compound	space group	case	theory	remark	result
ruthenium monosilicide	Pm-3m, No. 221	point defect Pt_Si	r2SCAN	-	point-defect relaxation volume from a 216-site supercell calculation 5.3 Å^3; shortest defect–Ru distance 2.62 Å; Bader net charge of the platinum atom forming the defect -0.56 e
CH3C(CH3)NH adsorbed on the Mo(110) surface	-	-	r²SCAN+rVV10//rev-vdW-DF2	the same calculation in rev-vdW-DF2 missed its lab check	energy of adsorption (negative = exothermic) -2.29 eV; formation energy relative to CH4(g), NH3(g) and H2(g) 1.23 eV